DFT results

We ran r2SCAN+rVV10 on trigonal Ca₂GeSe₃ (space group P3̄m1) and found that its total magnetic moment per atom is 0.0 Bohr magnetons per atom.

We ran r2SCAN+U on cubic Ra₂CaWO₆ (space group Fm3̄m) and found that its total magnetic moment per atom is 0.0 Bohr magnetons per atom.

We ran r2SCAN meta-GGA on rhombohedral ordered Zr₀.₅Ti₀.₅C (space group R3̄m) and found that its total magnetic moment per atom is 0.0 Bohr magnetons per atom.

We ran r2SCAN meta-GGA on tetragonal Ti₆Sn₇O₂₆ (space group P4̄2₁m) and found that its total magnetic moment per atom is 0.0 Bohr magnetons per atom.

We ran r2SCAN+U on monoclinic BaSrTh₂V₄O₁₂ (space group Pm) and found that its total magnetic moment per atom is 0.0 Bohr magnetons per atom.

When RhBi (space group P6/mmm) is calculated with rev-vdW-DF2, the total magnetic moment per atom is 0.0 Bohr magnetons per atom.

We ran r2SCAN meta-GGA on tetragonal CoZn₂Al₆ (space group I4/mmm) and found that its total magnetic moment per atom is 0.0 Bohr magnetons per atom.

When tetragonal BaCr₂P₂ (space group I4/mmm) is calculated with r2SCAN meta-GGA, the total magnetic moment per atom is 0.0 Bohr magnetons per atom.